Within r²SCAN+rVV10, C8H12HgN2S2 (space group C2/c) is found to have a closest N–H contact distance of 1.02 Å, a closest H–C contact distance of 1.08 Å, a nearest-neighbour C–C distance of 1.39 Å, a closest C–S contact distance of 1.77 Å and a closest Hg–S contact distance of 2.42 Å.
Within r2SCAN meta-GGA, RuRh9Pt2 (space group P4/mmm) is found to have a R at λ = 450 nm of 77 %, a R at λ = 550 nm of 81 %, a R at λ = 633 nm of 81 % and a R at λ = 650 nm of 82 %.
AgZn5Ga2 (space group I4/mmm) was studied in r2SCAN meta-GGA, where its closest Ag–Zn contact distance equals 2.64 Å, its nearest-neighbour Ga–Ga distance equals 2.64 Å and its nearest-neighbour Zn–Zn distance equals 2.64 Å.
Within r²SCAN+rVV10 shifted to the HSE06 gap, InSiS3 (space group C2/m) is found to have a n_b(589 nm) of 2.70, a principal refractive index at 589 nm (axis inclined 20° to c) of 2.76 and a refractive index at 589 nm in a direction 21° from the a axis of 2.89.
Within r²SCAN+rVV10, Ba3Au2As4 (space group C2/m) is found to have a ⟨ε_2^inter⟩ (800–2500 nm) of 16.
La2YPt4Ge3 (space group P-4m2) was studied in r2SCAN meta-GGA, where its occupation n_5d per La atom equals 2.0, its barycentre of the filled part of the La 5d band referenced to the Fermi energy equals -2.72 eV, its occupation n_4f per La atom equals 0.2, its barycentre of the filled part of the La 4f band referenced to the Fermi energy equals -2.16 eV, its occupation n_4d per Y atom equals 2.1 and its barycentre of the filled part of the Y 4d band referenced to the Fermi energy equals -2.92 eV.
CaLaAgFeO6 (space group Pc) was studied in r²SCAN+U, where its ΔE_hull equals 81 meV atom⁻¹ and its ρ equals 5.69 g cm⁻³.
Within r2SCAN meta-GGA, YMnRuSi2 (space group I-4m2) is found to have a CIE L* of 76, an a* of 3, a colour coordinate b* of 6 and a chroma C* of 6.
Within r2SCAN meta-GGA, VCl5 (space group P-1) is found to have an E_g (r2SCAN, no SOC) of 1.16 eV.
Sr6Pd5 (space group Immm) was studied in r2SCAN meta-GGA, where its N_4d(E_F) of Sr in states/(eV·Sr atom) equals 0.32 and its N_4d(E_F) of Pd in states/(eV·Pd atom) equals 0.080.
Within r2SCAN meta-GGA, LiGeTaO5 (space group P21/c) is found to have a formation energy from the elements of -2.52 eV atom⁻¹.
Within HSE06 hybrid DFT, Na3AsS4 (space group I-43m) is found to have a calculated minimum direct energy gap of 2.69 eV and a calculated E_gap with SO coupling of 2.67 eV.
CoBr2·2H2O (space group C2/m) was studied in HSE06 hybrid DFT, where its calculated E_g equals 3.96 eV.
Within r2SCAN meta-GGA, MgPdAu6 (space group P-6m2) is found to have an occupation n_4d per Pd atom of 9.5, a barycentre of the filled part of the Pd 4d band referenced to the Fermi energy of -2.24 eV, an occupation n_5d per Au atom of 9.8 and a barycentre of the filled part of the Au 5d band referenced to the Fermi energy of -4.48 eV.
Within HSE06 hybrid DFT, Ni2MnRhO6 (space group R3) is found to have a calculated E_g of 0.43 eV.
Cs4InAsCl12 (space group P4/mmm) was studied in r²SCAN+rVV10, where its volume per atom equals 29.5 Å³ per atom.
K2Cu3PdF12 (space group C2) was studied in r2SCAN meta-GGA, where its calculated E_g equals 1.28 eV.
Within r2SCAN meta-GGA, Sr3Ag2Fe2O5S2 (space group I4/mmm) is found to have a formation energy from the elements of -1.93 eV atom⁻¹.
Within HSE06 hybrid DFT, Bi2SiO5 (space group Pnma) is found to have a calculated minimum direct energy gap of 4.31 eV, a calculated E_gap with SO coupling of 3.41 eV and a calculated smallest same-k valence-to-conduction gap with SOC of 3.98 eV.
FeRh4PdGa2 (space group P4/mmm) was studied in r2SCAN meta-GGA, where its imaginary part of the interband dielectric function at 0.5 eV equals 17, its imaginary part of the interband dielectric function at 0.75 eV equals 21, its imaginary part of the interband dielectric function at 1 eV equals 33, its imaginary part of the interband dielectric function at 1.25 eV equals 38, its imaginary part of the interband dielectric function at 1.5 eV equals 37 and its imaginary part of the interband dielectric function at 2 eV equals 28.
Within r2SCAN meta-GGA, CrNi15Al4 (space group P4/mmm) is found to have a volume per atom of 10.9 Å³ per atom.
Within r2SCAN meta-GGA, Ti4Nb2Ge3N3 (space group C2/c) is found to have a plasma frequency of 3.98 eV, a root-mean-square Fermi velocity of 4.11 ×10⁵ m/s, a ρ_0 × λ of 14.4 ×10⁻¹⁶ Ω m², an ω_p,min of 2.74 eV, an ω_p,max of 4.51 eV and a ρ × λ (best axis) of 11.6 ×10⁻¹⁶ Ω m².
ScVB4 (space group P6/mmm) was studied in r2SCAN meta-GGA, where its occupation n_3d per Sc atom equals 2.0, its barycentre of the filled part of the Sc 3d band referenced to the Fermi energy equals -2.86 eV, its occupation n_3d per V atom equals 3.8, its barycentre of the filled part of the V 3d band referenced to the Fermi energy equals -3.12 eV, its occupation n_2p per B atom equals 2.6 and its barycentre of the filled part of the B 2p band referenced to the Fermi energy equals -5.05 eV.
NbIrSi (space group P21/m) was studied in r2SCAN meta-GGA, where its occupation n_4d per Nb atom equals 4.3, its barycentre of the filled part of the Nb 4d band referenced to the Fermi energy equals -2.90 eV, its occupation n_5d per Ir atom equals 8.0, its barycentre of the filled part of the Ir 5d band referenced to the Fermi energy equals -3.78 eV, its occupation n_3p per Si atom equals 2.9 and its barycentre of the filled part of the Si 3p band referenced to the Fermi energy equals -4.54 eV.
Within HSE06 hybrid DFT, Fe4OF7 (space group Cm) is found to have a largest magnitude of the magnetisation integrated over one Fe-centred atomic sphere of 3.90 Bohr magnetons and a largest magnitude of the magnetisation integrated over one O-centred atomic sphere of 0.13 Bohr magnetons.
Within r2SCAN meta-GGA, Pd2ZrSn (space group Fm-3m) is found to have a λ_dip (reflectance) of 390 nm and a reflectivity at the dip wavelength of 40 %.
InHfF5 (space group Immm) was studied in r²SCAN+rVV10, where its closest Hf–F contact distance equals 1.97 Å and its closest In–F contact distance equals 3.03 Å.
Ca4AuAl (space group P21/m) was studied in r2SCAN meta-GGA, where its plasma frequency equals 2.28 eV, its root-mean-square Fermi velocity equals 2.97 ×10⁵ m/s, its ρ_0 × λ equals 30.9 ×10⁻¹⁶ Ω m², its ω_p,min equals 2.02 eV, its ω_p,max equals 2.56 eV and its ρ × λ (best axis) equals 25.5 ×10⁻¹⁶ Ω m².
Ta7Ir (space group Pm-3) was studied in r2SCAN meta-GGA, where its Re(ε) at 633 nm equals 1.5 and its ε″(633 nm) equals 30.
Mg4Ag5Sn (space group P4/mmm) was studied in r2SCAN meta-GGA, where its closest Mg–Ag contact distance equals 2.85 Å and its closest Ag–Sn contact distance equals 3.03 Å.
Ca4Sn3GeN8 (space group R-3m) was studied in r2SCAN meta-GGA, where its mean Bader charge on calcium atoms equals 1.46 e, its mean Bader charge on tin atoms equals 2.06 e, its mean Bader charge on germanium atoms equals 1.85 e and its mean Bader charge on nitrogen atoms equals -1.73 e.
Within r2SCAN meta-GGA, SrSi23 (space group Pm-3n) is found to have a formation energy from the elements of 0.06 eV atom⁻¹.